Simulation summary

[r²SCAN+rVV10] wurtzite Al0.67Sc0.33N with Ga on 16.7% of the cation sites, (0001) film at -2% biaxial strain, one quasi-random Al24Sc16Ga8N48 cell: ECN(N) = 3.8, d_mean(N), bond length = 1.941 Å
[r²SCAN] indium-doped wurtzite AlN (8.33% of cation sites), single-domain (0001) epitaxial film, +2% biaxial strain, alloy modeled by one Al₄₄In₄N₄₈ SQS (remark: the same calculation in r2SCAN+rVV10 missed its lab check): d33,f (clamped film, out-of-plane) = 5.58 pm/V
[LAK ΔSCF on r²SCAN geometries] amorphous InGaZnO₄ (a-InGaZnO₄), O atom (neighbours In at 2.13 Å (which has 5 O), Ga at 2.17 Å (5 O), In at 2.21 Å (5 O), In at 2.25 Å (6 O); 2.35 Å from the defect) at an O vacancy (charge +2; the missing O was bonded to 3 In and 1 Zn; nearest metals In at 2.2 Å, In at 2.4 Å, Zn at 2.5 Å, In at 2.5 Å and Zn at 3.1 Å) (remark: not checked against measurements; a learned potential made the glass; without the cell's charged background, about 0.2 eV higher per unit of positive charge): O 1s core-level shift (CLS) from the mean O binding energy in the pristine film = 0.34 eV
[r²SCAN-D4//ωB97X-D3(BJ)] pre-reactive complex for gas-phase ligand exchange between WF₆ and AlH₃ to form WHF₅ and AlH₂F, calculated as a singlet (remark: not checked against measurements): H_rel (298 K, separated reactants as zero) = -21.5 kJ/mol